When the aqueous reaction H2O2 + Sc(OH)2(OScF2(H2O))(H2O) → ScF2(OOH)(H2O) + Sc(OH)3(H2O) (undissociated molecules at 1 mol/L in pure water, no explicit solvent) is calculated with r2SCAN-D4/SMD//B3LYP-D4 (remark: checked against only a few measurements), the reaction free energy at 25 °C is 16.2 kJ/mol.
We ran DD-r2SCAN on Sb incorporated on the Cd sublattice in CdTe (total spin moment of 0 μB in the +1 charge state and 1 μB in the 0 charge state) (remark: such values missed their lab check) and found that its relaxation energy in charge state +1, from the equilibrium geometry of charge state 0 is 0.78 eV.
When *Mo(NH2)(HI)I2 → *Mo(NH2)I2 + *HI on β-Mo2N(001) (Mo/N-terminated) is calculated with rev-vdW-DF2 (remark: this method puts whole depositions too far uphill; close to its periodic image, so may depend on the cell's size; the program warned about an electronic state), the Δ_rE for separately adsorbed species is -0.32 eV.
We ran LAK ΔSCF on r2SCAN geometries on a Ga atom (with a share of the trapped electrons; neighbours O at 1.88, 1.97, 2.08 and 2.08 Å; nearest metal Ga at 2.54 Å; 1.65 Å from the defect) at an O vacancy (charge 0; the missing O was bonded to 3 Ga; nearest metals Ga at 1.4 Å, Ga at 1.7 Å, Ga at 2.3 Å, Ga at 3.0 Å and Ga at 3.6 Å) in amorphous Ga2O3 (remark: not checked against measurements; a learned potential made the glass) and found that its Ga 2p BE shift vs. mean Ga BE of the defect-free film is -0.54 eV.